First-principles data

monoclinic GeSiTe₃ (P2₁/c, no. 14) by r²SCAN+rVV10 -> shear modulus G 8 GPa, elastic modulus 22 GPa
tetragonal Ba₂YNiPO₃ (P4/nmm, no. 129) by r2SCAN -> volume 18.6 Å3/atom
Sc3CoRu2 (Cmmm) by r2SCAN -> calculated band gap 0.00 eV
CsCaCo4P4 (P4/mmm) by r2SCAN -> E_form -0.69 eV atom⁻¹
La3Ni3Cu (Cmcm) by r2SCAN -> E_form -0.25 eV atom⁻¹
Cu3Si (P63/mmc), (21-30) surface by r2SCAN -> work function Φ 4.62 eV
orthorhombic La₃Pd₂Cu₉ (Immm, no. 71), (123) surface by r2SCAN (remark: on (123), S next to Cu and La, H to Cu, La and Pd) -> DFT-r2SCAN energy of side-by-side H₂S dissociation products -1.80 eV
tetragonal Rb₂CaH₄ (I4/mmm, no. 139) by r2SCAN -> E_form -0.43 eV atom⁻¹
fcc Fe (Fm-3m) by r2SCAN -> E_form 0.10 eV atom⁻¹
cubic Ca₄GeSiO₈ (F-43m, no. 216), (310) surface by r2SCAN -> surface energy per unit area 0.97 J m⁻²
HfSnO4 (P2/c), (010) surface, on: cation by r2SCAN (remark: with the H2O split) -> adsorption energy of H₂O at a cation site -1.38 eV, relative energy of adsorption ΔEad(H₂O) − ΔEad(NH₃) at a surface metal or metalloid ion -0.06 eV
trigonal Hf₃₆Sn₁₈GeP₁₇ (P-3m1, no. 164) by r2SCAN -> E_form -0.87 eV atom⁻¹
rhombohedral Sr₆YSc(BO₃)₆ (R-3, no. 148) by r2SCAN -> mass density 4.19 g cm⁻³, energy relative to competing phases -9 meV per atom, cohesive energy 6.54 eV atom⁻¹
monoclinic Ag₂CdSnTeSe₃ (Cm, no. 8) by r²SCAN+rVV10 -> volume 28.9 Å3/atom
orthorhombic NaPd₃Si₂ (Imm2, no. 44), neutral Pd vacancy defect, μ_Pd at the Pd-rich limit by r2SCAN -> ΔEf 1.66 eV
orthorhombic ordered W₀.₅Mo₀.₅O₃ (Amm2, no. 38) by r2SCAN -> net spin moment 0.00 μB per atom
hexagonal Al₃BC (P6₃cm, no. 185) by HSEsol -> calculated band gap 0.99 eV
monoclinic barium selenite (P2₁/m, no. 11) by r2SCAN -> volume 17.5 Å3/atom
monoclinic Ni₂ZnB (C2/m, no. 12) by r²SCAN+rVV10 -> mass density 8.23 g cm⁻³, energy relative to competing phases 2 meV per atom, cohesive energy 4.74 eV atom⁻¹, Fermi-level density of states 0.34 per eV per atom
orthorhombic NiOs₂Al₃ (Cmmm, no. 65), reactions: hydrogen, pH: 0 by RPBE -> HER limiting potential (RPBE) -0.38 V, RPBE Gibbs free energy of hydrogen adsorption ΔG_H -0.38 eV
HoGeSi (Cmcm) by r2SCAN -> volume 20.4 Å3/atom
tetragonal ScGa₃(NO₂)₄(NO₃)₁₆ (I-4, no. 82) by HSE06+D3 -> net spin moment 0.00 μB per atom
orthorhombic barium yttrium oxide (Pnma, no. 62) by r2SCAN -> calculated direct band gap 3.86 eV
alpha-ZnC₂O₄·2H₂O by r²SCAN+rVV10 -> net spin moment 0.00 μB per atom